alpha-quartz O2Si (P3_221), Zr_Si-B_Si complex, charge state -1
functional: DFT (r2SCAN)
remark: such values missed their lab check
initial-state O 1s binding-energy shift from the perfect crystal (one atom 0.7 Å from the defect's centre): -2.15 eV
initial-state O 1s binding-energy shift from the perfect crystal (one atom 2.0 Å from the defect's centre): -1.84 eV
initial-state O 1s binding-energy shift from the perfect crystal (one atom 2.5 Å from the defect's centre): -1.95 eV
initial-state O 1s binding-energy shift from the perfect crystal (one atom 2.6 Å from the defect's centre, the lower in value of 2 sorts there): -1.92 eV
initial-state O 1s binding-energy shift from the perfect crystal (one atom 2.6 Å from the defect's centre, the higher in value of 2 sorts there): -1.35 eV
initial-state O 1s binding-energy shift from the perfect crystal (one atom 2.9 Å from the defect's centre): -1.36 eV